nickel monosilicide (NiSi) (No. 62), F-O pair (F off-centre on a vacant Si site and O off-centre on a vacant Ni site), MnP type structure, 96-site supercell, 2.47 Å apart, on lattice sites 2.26 Å apart, sharing no host neighbours, F beside 2 Ni, O beside 3 Si | PBEsol on rescaled r2SCAN geometries (remark: not checked against measurements; may include binding to the vacancies beside the guests; the interaction reaches far, so further shells and periodic images may matter) | E$_{bind}$ (> 0 attractive, < 0 repulsive) 0.963 eV
Co (Fm-3m), N-N pair (interstitial N), 108-site supercell, 4.96 Å apart, sharing no host neighbours, each N beside 6 Co | PBEsol on rescaled r2SCAN geometries (remark: not checked against measurements) | E$_{bind}$ (> 0 attractive, < 0 repulsive) -0.048 eV
one Zr atom on free-standing monolayer 1H-MoS2 with O in place of both S atoms of one column | HSE06+rVV10 on r2SCAN+rVV10 geometries (remark: the same calculation in r2SCAN+rVV10 missed its lab check; a lower state that displaces an atom of the sheet isn't counted) | E$_{sheet}$ + E$_{free}$ atom − E$_{sheet}$+atom at the most stable site 4.49 eV | energy of the lowest-energy site referenced to the adatom on the pristine sheet -1.36 eV
Cu (Fm-3m), Ge-O pair (Ge on Cu's site and interstitial O), 108-site supercell, 4.02 Å apart, sharing 1 host neighbour, O beside 6 Cu | PBEsol on rescaled r2SCAN geometries (remark: not checked against measurements) | E$_{bind}$ (> 0 attractive, < 0 repulsive) -0.002 eV
one Zr atom on free-standing monolayer 1H-MoSe2 with two neighbouring empty Se columns | r2SCAN+rVV10 (remark: this method missed its lab check; at its deepest site the atom has taken the place of one Mo, which it pushed off) | E$_{sheet}$ + E$_{free}$ atom − E$_{sheet}$+atom at the most stable site 6.75 eV | adsorption energy at the most stable site relative to bulk Zr, negative if more stable than the bulk -0.79 eV | energy of the lowest-energy site referenced to the adatom on the pristine sheet -4.37 eV
Al (Fm-3m), Ru-F pair (Ru on Al's site and F off-centre on a vacant Al site), 108-site supercell, 4.46 Å apart, on lattice sites 4.88 Å apart, sharing 1 host neighbour, F beside 3 Al | RPBE on rescaled r2SCAN geometries (remark: the same calculation in r2SCAN missed its lab check on indium's pairs in Cu and Ag; may include binding to the vacancy beside F; may not be converged with the k-mesh) | E$_{bind}$ (> 0 attractive, < 0 repulsive) -0.002 eV
one Ca atom on free-standing pristine monolayer 1T-SnS2 | rev-vdW-DF2 on r2SCAN+rVV10 geometries (remark: the same calculation in r2SCAN+rVV10 missed its lab check; a lower state that displaces an atom of the sheet isn't counted) | E$_{sheet}$ + E$_{free}$ atom − E$_{sheet}$+atom at the most stable site 3.90 eV
one V atom on free-standing monolayer 1H-MoS2 with three empty S columns about one ring | HSE06+rVV10 on r2SCAN+rVV10 geometries (remark: the same calculation in r2SCAN+rVV10 missed its lab check) | E$_{sheet}$ + E$_{free}$ atom − E$_{sheet}$+atom at the most stable site 4.34 eV | saddle-point energy for passing through, measured from the free-atom limit -2.88 eV | energy of the lowest-energy site referenced to the adatom on the pristine sheet -2.33 eV | energy of the penetration transition state referenced to the adatom on the pristine sheet -0.87 eV
Ca/1H-MoSe$_{2}$ free-standing monolayer with one Se2 double vacancy, both Se atoms of a column removed (one Ca atom) | r2SCAN+rVV10 (remark: this method missed its lab check) | E$_{sheet}$ + E$_{free}$ atom − E$_{sheet}$+atom at the most stable site 3.59 eV | saddle-point energy for passing through, measured from the free-atom limit -0.01 eV | adsorption energy at the most stable site relative to bulk Ca, negative if more stable than the bulk -1.36 eV | ΔE$_{TS}$ for passing through the sheet (ref. bulk Ca) 2.23 eV | energy of the lowest-energy site referenced to the adatom on the pristine sheet -2.17 eV | energy of the penetration transition state referenced to the adatom on the pristine sheet 1.42 eV
Ga/1H-MoTe$_{2}$ free-standing monolayer with one Te2 double vacancy, both Te atoms of a column removed (one Ga atom) | r2SCAN+rVV10 (remark: this method missed its lab check; at its deepest site the atom has taken the place of one Mo, which it pushed off) | E$_{sheet}$ + E$_{free}$ atom − E$_{sheet}$+atom at the most stable site 3.06 eV | adsorption energy at the most stable site relative to bulk Ga, negative if more stable than the bulk -0.03 eV | energy of the lowest-energy site referenced to the adatom on the pristine sheet -1.67 eV
copper dialuminide (CuAl$_{2}$) (No. 140), interstitial O paired with Si substituting for Cu, θ-type cell of 96 sites, r = 3.82 Å, 1 common host neighbour, 4 Al around O | r²SCAN (remark: not checked against measurements; the lone Si has another site of nearly the same energy) | E$_{bind}$ (> 0 attractive, < 0 repulsive) -0.061 eV
lone Cl atom on free-standing monolayer h-BN with a four-atom defect hole consisting of one B site and its three neighbouring sites | RPBE-D3(0) on r2SCAN+rVV10 geometries (remark: barely checked against measurements) | atomic binding energy at the strongest binding site (free-atom reference, exothermic positive) 1.94 eV | E$_{ads}$(½ Cl$_{2}$) at the deepest site -0.64 eV | energy of the deepest site relative to adsorption on the pristine sheet -1.32 eV
F/1H-WS$_{2}$ (one F atom, free-standing monolayer, one top-side V_S) | r2SCAN+rVV10 (remark: barely checked against measurements) | atomic binding energy at the strongest binding site (free-atom reference, exothermic positive) 4.16 eV | E$_{ads}$(½ F$_{2}$) at the deepest site -3.31 eV | energy of the deepest site relative to adsorption on the pristine sheet -2.84 eV
molybdenum (Mo) (No. 229), N_i–N_i defect pair, 108-atom host supercell | PBEsol on rescaled r2SCAN geometries (remark: not checked against measurements; the interaction reaches far, so further shells and periodic images may matter) | binding energy of the lowest-energy configuration found (positive = attractive) 0.325 eV
ruthenium aluminide (RuAl) (No. 221), interstitial O paired with Cu substituting for Ru, CsCl structure type, 108-site supercell model, r = 3.72 Å, 1 common host neighbor, O next to 2 Al and 4 Ru | RPBE on rescaled r2SCAN geometries (remark: not checked against measurements; the interaction reaches far, so further shells and periodic images may matter) | E$_{bind}$ (> 0 attractive, < 0 repulsive) -0.143 eV
ruthenium metal (Ru) (No. 194), interstitial C paired with Si substituting for Ru, pair at 2.05 Å in a cell of 96 lattice sites, no bridging host atoms, 5 Ru in the first shell of C | RPBE on rescaled r2SCAN geometries (remark: not checked against measurements; the interaction reaches far, so further shells and periodic images may matter) | E$_{bind}$ (> 0 attractive, < 0 repulsive) -0.190 eV
single Ta atom on suspended 1H-MoS$_{2}$ monolayer with a nearest opposite-face pair of S vacancies at 4% biaxial tension | r2SCAN+rVV10 (remark: this method missed its lab check) | E$_{sheet}$ + E$_{free}$ atom − E$_{sheet}$+atom at the most stable site 7.46 eV | saddle-point energy for passing through, measured from the free-atom limit -5.64 eV | adsorption energy at the most stable site relative to bulk Ta, negative if more stable than the bulk 0.84 eV | ΔE$_{TS}$ for passing through the sheet (ref. bulk Ta) 2.67 eV | energy of the lowest-energy site referenced to the adatom on the pristine sheet -3.77 eV | energy of the penetration transition state referenced to the adatom on the pristine sheet -1.95 eV